formula  symmetry  theory  relative coherence contribution to the lattice thermal conductivity at 300 K (dispersion-corrected r2SCAN) [%]  lattice thermal conductivity anisotropy ratio κ_max/κ_min at 300 K (BTE, r2SCAN)  lattice thermal conductivity along the least conductive direction at 300 K (BTE, r2SCAN) [W/(m K)]  average frequency-normalised phonon broadening at 300 K from r2SCAN including dispersion interactions [%]  BTE-calculated mean phonon thermal conductivity κ_ph at 300 K using the r²SCAN functional [W/(m K)]
tetragonal Ga₃AgAs₂Se₂  P-4m2, tetragonal  Boltzmann equation in r2SCAN+rVV10  5.38  3.53  0.85  3.0  2.29